Simulation summary

ordered Mg₀.₅Cd₀.₅I₂ [P2/m] by TASK (remark: doubtful) => hole effective mass mh* harmonically averaged over directions 1.118 mₑ
Na₂AgCl₃ [I4/mmm] by r2SCAN => hole effective mass mh* harmonically averaged over directions 0.743 mₑ
Ga2Te5 [Cmc21] by rev-vdW-DF2 (remark: doubtful) => hole effective mass mh* harmonically averaged over directions 0.303 mₑ
LaSeS [Cm] by r2SCAN (remark: doubtful) => hole effective mass mh* harmonically averaged over directions 0.610 mₑ
RbGaSbH [P3m1] by PBEsol => hole effective mass mh* harmonically averaged over directions 0.105 mₑ, G_VRH 17.33 GPa, E_VRH 42.87 GPa, single-crystal elastic constant C11 72.09 GPa, single-crystal elastic constant C12 20.77 GPa
Cd₃Zn₂Se₃S₂ [Cm] by PBEsol+D3(BJ) => hole effective mass mh* harmonically averaged over directions 0.574 mₑ
CsRbPdH4 [P-4n2] by WC (remark: doubtful) => hole effective mass mh* harmonically averaged over directions 8.743 mₑ
NaAgZnSnS₄ [I4̄] by PBEsol (remark: doubtful) => hole effective mass mh* harmonically averaged over directions 0.476 mₑ
Sn2SiSe3S [Cm] by TASK => hole effective mass mh* harmonically averaged over directions 0.270 mₑ
Ba3Sr3Bi2SbCl3 [Cm] by HSE06 => hole effective mass mh* harmonically averaged over directions 0.549 mₑ, G_VRH 6.65 GPa, E_VRH 17.53 GPa, E_mix (ref. BaSrSbCl and BaSrBiCl, both R3m) -0.877 meV/atom, Voigt-Reuss-Hill Poisson ratio ν_VRH 0.319, longitudinal wave speed cL in a polycrystal 2.305 km/s
ThPbI2Br4 [Cc] by MS1 => hole effective mass mh* harmonically averaged over directions 0.739 mₑ
Li2YLuS4 [I-4m2] by HSE06 => hole effective mass mh* harmonically averaged over directions 0.570 mₑ, highest Γ-point phonon frequency of the simulation cell 304.6 cm⁻¹, E_mix (ref. LiLuS₂ and LiYS₂, both I41/amd) 1.128 meV/atom
In₃Ga₃S₂Te₄ [Cm], 2D slab, 3-layer by rVV10 => hole effective mass mh* harmonically averaged over directions 1.126 mₑ
OsRuP₄ [P2/m] by PBEsol => hole effective mass mh* harmonically averaged over directions 0.371 mₑ, G_VRH 155.7 GPa, E_VRH 377.1 GPa, Voigt-Reuss-Hill Poisson ratio ν_VRH 0.211, longitudinal wave speed cL in a polycrystal 7.304 km/s
Cd₂Zn₂Te₃S [Cm] by PBEsol+D3(BJ) => hole effective mass mh* harmonically averaged over directions 0.235 mₑ
ordered GaSe₀.₇₅S₀.₂₅ [C2/m], 2D slab, number of layers: 1 by LDA => hole effective mass mh* harmonically averaged over directions 2.900 mₑ
Cs₂AgCoCl₆ [P3̄m1] by HSE06 (remark: doubtful) => hole effective mass mh* harmonically averaged over directions 3.510 mₑ
Li₄Si₂Se₃S₃ [P1] by LDA => hole effective mass mh* harmonically averaged over directions 0.885 mₑ, E_mix (ref. Li₂SiS₃ and Li₂SiSe₃, both Cmc21) 4.787 meV/atom
Cd₄At₇Cl [P1] by HSE06 => hole effective mass mh* harmonically averaged over directions 0.680 mₑ, E_mix (ref. CdAt₂ and CdCl₂, both I4̄2d) 3.439 meV/atom
SnS2 [R-3m], sheet, 2 layers by PBEsol+D3(BJ) => hole effective mass mh* harmonically averaged over directions 0.495 mₑ
ZrGeO₄ [P2₁/c] by r2SCAN+rVV10 => hole effective mass mh* harmonically averaged over directions 1.923 mₑ
SrI2 [R-3m], sheet, 1 layer by r2SCAN+D3(BJ) => hole effective mass mh* harmonically averaged over directions 0.755 mₑ
SrCaSi [F4̄3m] by rSCAN => hole effective mass mh* harmonically averaged over directions 0.620 mₑ
Mg₆STe₄Se [C2] by r2SCAN (remark: doubtful) => hole effective mass mh* harmonically averaged over directions 0.579 mₑ
BSe [P3̄m1], 2D slab, number of layers: 1 by r2SCAN+D3(BJ) => hole effective mass mh* harmonically averaged over directions 4.726 mₑ
BaCa₃Au₂O₄Cl₂ [Pm] by r2SCAN => hole effective mass mh* harmonically averaged over directions 3.186 mₑ, G_VRH 19.90 GPa, E_VRH 53.42 GPa, E_mix (ref. Ba₂AuO₂Cl and Ca₂AuO₂Cl, both R3̄m) 30.97 meV/atom, Voigt-Reuss-Hill Poisson ratio ν_VRH 0.343, longitudinal wave speed cL in a polycrystal 3.954 km/s
BaN₃Br [P2₁/m] by PBEsol (remark: doubtful) => hole effective mass mh* harmonically averaged over directions 1.173 mₑ
Ca₂MgHg₃O₆ [C2/m] by HSE06 => hole effective mass mh* harmonically averaged over directions 1.246 mₑ, G_VRH 23.41 GPa, E_VRH 64.02 GPa, highest Γ-point phonon frequency of the simulation cell 682.5 cm⁻¹, E_mix (ref. MgHgO₂ and CaHgO₂, both R3̄m) 17.31 meV/atom, Voigt-Reuss-Hill Poisson ratio ν_VRH 0.367
As₂Se₃ [P3̄m1] by GLLB-SC => hole effective mass mh* harmonically averaged over directions 0.465 mₑ
LuScS₂Br₂ [Pmm2], 2D slab, number of layers: 1 by rVV10 => hole effective mass mh* harmonically averaged over directions 0.456 mₑ
Li₂Al₂SeS₃ [C2] by PBEsol => hole effective mass mh* harmonically averaged over directions 0.692 mₑ, E_mix (ref. LiAlS₂ and LiAlSe₂, both I4̄2d) 3.089 meV/atom
ScGaAlP₃ [C222] by PBEsol (remark: doubtful) => hole effective mass mh* harmonically averaged over directions 0.655 mₑ